When monoclinic YMg5Pd6 (P2/m) is calculated with r²SCAN, the plasma frequency is 5.50 eV, the rms Fermi velocity is 6.86 ×10⁵ m/s, the resistivity times mean free path is 11.9 ×10⁻¹⁶ Ω m², the lowest plasma frequency is 4.69 eV, the highest plasma frequency is 5.92 eV and the resistivity times mean free path along best axis is 10.2 ×10⁻¹⁶ Ω m². When rhombohedral LaMg2Cu2Ge2 (R-3m) is calculated with r²SCAN, the plasma frequency is 3.70 eV, the rms Fermi velocity is 6.62 ×10⁵ m/s, the resistivity times mean free path is 24.6 ×10⁻¹⁶ Ω m², the lowest plasma frequency is 3.66 eV, the highest plasma frequency is 3.79 eV and the resistivity times mean free path along best axis is 23.6 ×10⁻¹⁶ Ω m². We ran r²SCAN on hexagonal Sc2ZnAl3 (P63/mmc) and found that its plasma frequency is 3.67 eV, its rms Fermi velocity is 3.71 ×10⁵ m/s, its resistivity times mean free path is 14.4 ×10⁻¹⁶ Ω m², its lowest plasma frequency is 3.60 eV, its highest plasma frequency is 3.80 eV and its resistivity times mean free path along best axis is 13.5 ×10⁻¹⁶ Ω m². We ran r²SCAN on orthorhombic La8RuRh3 (C222) and found that its plasma frequency is 2.56 eV, its rms Fermi velocity is 3.15 ×10⁵ m/s, its resistivity times mean free path is 25.7 ×10⁻¹⁶ Ω m², its lowest plasma frequency is 2.11 eV, its highest plasma frequency is 2.96 eV and its resistivity times mean free path along best axis is 21.0 ×10⁻¹⁶ Ω m². When tetragonal Zr6CuAg (I4/mmm) is calculated with r²SCAN, the plasma frequency is 3.20 eV, the rms Fermi velocity is 3.75 ×10⁵ m/s, the resistivity times mean free path is 20.0 ×10⁻¹⁶ Ω m², the lowest plasma frequency is 2.71 eV, the highest plasma frequency is 3.42 eV and the resistivity times mean free path along best axis is 17.1 ×10⁻¹⁶ Ω m². When monoclinic Ca3NiZn3 (C2/m) is calculated with r²SCAN, the plasma frequency is 3.42 eV, the rms Fermi velocity is 4.15 ×10⁵ m/s, the resistivity times mean free path is 19.6 ×10⁻¹⁶ Ω m², the lowest plasma frequency is 2.59 eV, the highest plasma frequency is 4.01 eV and the resistivity times mean free path along best axis is 15.4 ×10⁻¹⁶ Ω m². When orthorhombic La2Ni2Ga3Sn (Cmmm) is calculated with r²SCAN, the plasma frequency is 4.02 eV, the rms Fermi velocity is 4.71 ×10⁵ m/s, the resistivity times mean free path is 15.1 ×10⁻¹⁶ Ω m², the lowest plasma frequency is 1.63 eV, the highest plasma frequency is 4.83 eV and the resistivity times mean free path along best axis is 10.2 ×10⁻¹⁶ Ω m². When tetragonal PdBiSb (P4/nmm) is calculated with r²SCAN+rVV10, the plasma frequency is 4.73 eV, the rms Fermi velocity is 8.20 ×10⁵ m/s, the resistivity times mean free path is 19.4 ×10⁻¹⁶ Ω m², the lowest plasma frequency is 4.10 eV, the highest plasma frequency is 5.01 eV and the resistivity times mean free path along best axis is 17.7 ×10⁻¹⁶ Ω m².